First-principles data

| Formula | Symmetry | Case | Functional | Remark | Result |
|---|---|---|---|---|---|
| ZrAl3-type InPd₃ | I4/mmm, #139 | +2% (100) biaxial strain, out-of-plane dimension fixed | r²SCAN | - | average nearest-neighbor distance 2.822 Å; distance from indium to the closest atom in its first coordination shell 2.820 Å; maximum first-shell bond length around indium 2.919 Å |
| SnCuZr | P6₃mc, #186 | +1.5% (0001) biaxial strain, out-of-plane dimension fixed | r²SCAN | - | average nearest-neighbor distance 2.727 Å; distance from copper to the closest atom in its first coordination shell 2.656 Å; maximum first-shell bond length around copper 2.869 Å |
| NiPSe | P3m1 | on the lattice of NiPTe | r²SCAN+rVV10 | - | average nearest-neighbor distance 2.329 Å; mean bond length between the Se site and its 3 nearest neighbours 2.415 Å |
| InVSe2 | P-6m2 | +2.25% shear strain between [0001] and [1-100] | r²SCAN | - | average nearest-neighbor distance 2.594 Å; distance from selenium to the closest atom in its first coordination shell 2.467 Å; maximum first-shell bond length around selenium 2.471 Å |
| ordered ScSi₀.₅Ge₀.₅S₃ | R3, #146 | in the Sc₂SiGeSe₆ lattice | r²SCAN+D3(BJ) | - | average nearest-neighbor distance 2.301 Å; average distance from the S site to its first coordination shell 2.217 Å |
| AlGa₂As₃ | I4̄m2, #119 | in the Ga₂AlP₃ lattice | r²SCAN | - | average nearest-neighbor distance 2.362 Å; mean bond length between the As site and its 4 nearest neighbours 2.363 Å |
| SnF₄ | I4̄3m, #217 | under an applied pressure of 6 GPa | r²SCAN+D3(BJ) | doubtful | average nearest-neighbor distance 1.944 Å; mean bond length between the Sn site and its 4 nearest neighbours 1.944 Å |
| rhombohedral NbKO₃ | R3m, #160 | ε = +1.5% along [11̄00], all other strain components zero | r²SCAN | - | average nearest-neighbor distance 2.061 Å; distance from niobium to the closest atom in its first coordination shell 1.879 Å; maximum first-shell bond length around niobium 2.194 Å |
| Ti₂HfHg₃N₆ | C2/m, #12 | - | HSE06 | doubtful: two programs disagree under PBEsol | average nearest-neighbor distance 2.048 Å |
| Lu2C3N6 | R-3c | +1.6% uniaxial strain along [1-100], other dimensions held | r²SCAN | - | average nearest-neighbor distance 1.416 Å; distance from nitrogen to the closest atom in its first coordination shell 1.222 Å; maximum first-shell bond length around nitrogen 1.223 Å |
| Ru₄Sc₂BCSi₂ | Amm2, #38 | in the Sc₂Co₄BCSi₂ lattice | r²SCAN | - | average nearest-neighbor distance 2.141 Å; mean bond length between the Ru site and its 4 nearest neighbours 2.189 Å |
| Zn₂Mg₄S₄TeSe | Cm, #8 | under +1.5% shear between [001] and [010] | HSE06 | - | average nearest-neighbor distance 2.428 Å; distance from selenium to the closest atom in its first coordination shell 2.479 Å; maximum first-shell bond length around selenium 2.595 Å |
| Pd₃TeS₃Se₂ | P3m1, #156 | in the Pt₃TeS₃Se₂ lattice | r²SCAN+D3(BJ) | - | average nearest-neighbor distance 2.481 Å; mean bond length between the Pd site and its 6 nearest neighbours 2.497 Å |
| TaRhAl | Imma | on the lattice of TaCuAl | r²SCAN | - | average nearest-neighbor distance 2.601 Å; mean bond length between the Rh site and its 6 nearest neighbours 2.466 Å |
| CaNiLiGa | R3m | on the lattice of SrNiLiGa | r²SCAN | - | average nearest-neighbor distance 2.635 Å; mean bond length between the Ca site and its 11 nearest neighbours 3.242 Å |
| ordered Sn₀.₆Ge₀.₂Si₀.₂ | R3m, #160 | under +5.4% shear between [11̄00] and [0001] | r²SCAN | - | average nearest-neighbor distance 2.601 Å; distance from silicon to the closest atom in its first coordination shell 2.405 Å; maximum first-shell bond length around silicon 2.670 Å |
| AlSc₃Si₂ | Immm, #71 | under +2.25% shear between [100] and [010] | r²SCAN | - | average nearest-neighbor distance 2.737 Å; distance from scandium to the closest atom in its first coordination shell 2.759 Å; maximum first-shell bond length around scandium 3.217 Å |
| Na2CdSTe | P3m1 | +2.25% shear strain between [1-100] and [0001] | HSE06 | - | average nearest-neighbor distance 2.734 Å; distance from sulfur to the closest atom in its first coordination shell 2.540 Å; maximum first-shell bond length around sulfur 3.040 Å |
| GaAgGeO₄ | I4̄, #82 | in the AgAlGeO₄ lattice | r²SCAN | - | average nearest-neighbor distance 1.844 Å; mean bond length between the Ga site and its 4 nearest neighbours 1.829 Å |
| CrAuO₂ | R3̄m, #166 | in the AuNiO₂ lattice | r²SCAN | - | average nearest-neighbor distance 1.983 Å; mean bond length between the Cr site and its 6 nearest neighbours 1.963 Å |
| Mg2Hg4Se5Te | P3m1 | on the lattice of Mg2Cd4Se5Te | r²SCAN | - | average nearest-neighbor distance 2.640 Å; mean bond length between the Hg site and its 4 nearest neighbours 2.687 Å |
| AuAsS₂ | Cm, #8 | in the AuPS₂ lattice | r²SCAN+D3(BJ) | - | average nearest-neighbor distance 2.203 Å; mean bond length between the As site and its 4 nearest neighbours 2.293 Å |
| chalcopyrite ZnGeP₂ | I4̄2d, #122 | -1.5% (001) biaxial strain, out-of-plane dimension fixed | r²SCAN | - | average nearest-neighbor distance 2.319 Å; distance from zinc to the closest atom in its first coordination shell 2.332 Å; maximum first-shell bond length around zinc 2.332 Å |
| HfY₂MgO₆ | R3̄, #148 | in the MgLa₂HfO₆ lattice | r²SCAN | - | average nearest-neighbor distance 2.131 Å; mean bond length between the Y site and its 3 nearest neighbours 2.251 Å |